First-principles data

crystal  symmetry  case  functional  remark  result
Hf3RuPd2  -  (110) film, about 9 Å thick, with Rh for the outermost Pd  DFT-HSE06  -  DOS within ~0.2 eV of E$_F$ 0.414 states/eV per atom
ordered Zr$_{0.25}$Ti$_{0.75}$Te$_2$  R$\bar{3}$m, #166  two-dimensional (2D) nanosheet, 1 layer  DFT (LDA)  doubtful  DOS within ~0.2 eV of E$_F$ 0.323 states/eV per atom
Mg$_4$CuZn  -  (100)-cut slab, about 13 Å thick, with Ca for the outermost Mg  DFT-HSE06  -  DOS within ~0.2 eV of E$_F$ 0.457 states/eV per atom
Hf$_3$NbAl$_2$C$_2$  P3m1, #156  -  DFT-HSE06  -  DOS within ~0.2 eV of E$_F$ 0.238 states/eV per atom
Au$_4$CuGa$_2$  Pbam, #55  (110) facet, 10.9 Å film  DFT-r2SCAN  -  DOS within ~0.2 eV of E$_F$ 0.290 states/eV per atom
HfTi$_2$Se  -  (110)-cut slab, about 10 Å thick (on the ordered crystal's own axes), with Mo for the outermost Ti  mTASK  -  DOS within ~0.2 eV of E$_F$ 0.547 states/eV per atom
InAl5  P4/mmm  (110) surface, 4.2 Å film  DFT-r2SCAN  doubtful  DOS within ~0.2 eV of E$_F$ 0.549 states/eV per atom
Si4C  R-3m  (11-20) surface, 5.2 Å film  DFT-r2SCAN  -  DOS within ~0.2 eV of E$_F$ 0.165 states/eV per atom
ScCoPtGa  F$\bar{4}$3m, #216  (110) facet, 4.3 Å film  DFT-PBEsol  -  DOS within ~0.2 eV of E$_F$ 0.576 states/eV per atom; maximum atom-resolved spin moment 0.000 μ_B
Sr$_4$IrPd  C2/c, #15  (001) facet, 6.4 Å film  DFT-PBEsol  -  DOS within ~0.2 eV of E$_F$ 0.798 states/eV per atom
Ta$_5$Rh  Cmmm, #65  (010) facet, 20.3 Å film  r²SCAN+SOC  -  DOS within ~0.2 eV of E$_F$ 0.821 states/eV per atom
Ir2Co3Ag  P3m1  (11-20) surface, 8.0 Å film  DFT-HSE06  -  DOS within ~0.2 eV of E$_F$ 0.239 states/eV per atom; spin polarization around the Fermi energy -9.10 %; maximum atom-resolved spin moment 2.348 μ_B
Li2CuSn2  -  (001) film, about 10 Å thick, with In for the outermost Li  SCAN+rVV10  doubtful  DOS within ~0.2 eV of E$_F$ 0.410 states/eV per atom
Nb2NiGe2  C2/m  (001) surface, 8.2 Å film  vdW-DF3-opt1  -  DOS within ~0.2 eV of E$_F$ 0.571 states/eV per atom
BaCuTeO$_6$  P312, #149  (11$\bar{2}$0) facet, 5.1 Å film  DFT-r2SCAN  -  DOS within ~0.2 eV of E$_F$ 1.185 states/eV per atom
Mg$_2$ScSn$_3$  -  (100)-cut slab, about 9 Å thick ({110} on the underlying tetragonal axes), with Zn for the outermost Mg  DFT-r2SCAN  -  DOS within ~0.2 eV of E$_F$ 0.529 states/eV per atom
K$_2$PdNiH$_6$  P$\bar{3}$m1, #164  (11$\bar{2}$0) facet, 11.2 Å film  DFT-r2SCAN  -  DOS within ~0.2 eV of E$_F$ 0.071 states/eV per atom
ScAuAg  I4mm, #107  -  DFT-PBEsol  -  DOS within ~0.2 eV of E$_F$ 0.366 states/eV per atom; mean Fermi velocity ⟨v$_F$⟩ 5.462 10⁵ m/s; VRH shear modulus G 48.00 GPa; VRH-averaged elastic modulus E 127.2 GPa; C$_{11}$ 147.5 GPa; C$_{12}$ 118.5 GPa
V$_5$Cr$_3$  P4/mmm, #123  -  DFT-r2SCAN  -  DOS within ~0.2 eV of E$_F$ 1.181 states/eV per atom
TaMnPt$_2$  I4/mmm, #139  (100) facet, 7.7 Å film  BEEF-vdW  -  DOS within ~0.2 eV of E$_F$ 0.880 states/eV per atom; spin polarization around the Fermi energy -12.71 %; maximum atom-resolved spin moment 4.049 μ_B
Ca$_6$Mg$_2$N  Fm$\bar{3}$m, #225  (111) facet, 5.9 Å film  WC  -  DOS within ~0.2 eV of E$_F$ 1.051 states/eV per atom
SrAuIn  Pnma, #62  (100) facet, 7.7 Å film  DFT-PBEsol  -  DOS within ~0.2 eV of E$_F$ 0.625 states/eV per atom
IrCo4  I4/mmm  (001) surface, 8.5 Å film  DFT-HSE06  -  DOS within ~0.2 eV of E$_F$ 0.388 states/eV per atom; spin polarization around the Fermi energy -22.25 %; maximum atom-resolved spin moment 2.120 μ_B
cubic YSn$_3$  -  -  DFT (LDA)  -  DOS within ~0.2 eV of E$_F$ 0.549 states/eV per atom; mean Fermi velocity ⟨v$_F$⟩ 7.514 10⁵ m/s
Ta$_2$VFe  P4/mmm, #123  -  MGGAC  doubtful  DOS within ~0.2 eV of E$_F$ 0.710 states/eV per atom; mean Fermi velocity ⟨v$_F$⟩ 4.106 10⁵ m/s; maximum atom-resolved spin moment 1.266 μ_B
RuAgCu2  -  (11-20) film, about 8 Å thick, with Rh for the outermost Ag  DFT-HSE06  -  DOS within ~0.2 eV of E$_F$ 0.486 states/eV per atom
Ta4Nb5Rh  P4/mmm  (101) surface, 9.6 Å film  DFT-r2SCAN  -  DOS within ~0.2 eV of E$_F$ 0.918 states/eV per atom
MgScGa  P6$_3$/mmc, #194  (10$\bar{1}$0) facet, 4.1 Å film  SCAN+rVV10  -  DOS within ~0.2 eV of E$_F$ 1.143 states/eV per atom
HfAuZn$_4$  P6/mmm, #191  -  r²SCAN+D3(BJ)+SOC  -  DOS within ~0.2 eV of E$_F$ 0.344 states/eV per atom
Ti$_2$ZnN  P6$_3$/mmc, #194  (10$\bar{1}$0) facet, 12.9 Å film  GAM  -  DOS within ~0.2 eV of E$_F$ 0.689 states/eV per atom
Sr$_2$Ag$_2$In  C2/c, #15  (100) facet, 20.5 Å film  TM  -  DOS within ~0.2 eV of E$_F$ 0.599 states/eV per atom
TiRu$_3$Al$_2$  Cmmm, #65  (010) facet, 12.7 Å film  DFT-PBEsol  -  DOS within ~0.2 eV of E$_F$ 0.797 states/eV per atom